Simulation summary

Calculations on As_N–Mn_Ga in GaN (gallium mononitride) (charge 0, spin 2, about C3v symmetry, nucleus: Ga with 4 N at 1.92 to 1.99 Å, 2.8 Å from the atom with the most spin, mean of 3 alike) with PBEsol on HSE06 geometries yield a quadrupole coupling eQVzz/h of ⁶⁹Ga of 10.0 MHz and a net spin on the atom (in its Voronoi cell) of 0.007 electrons.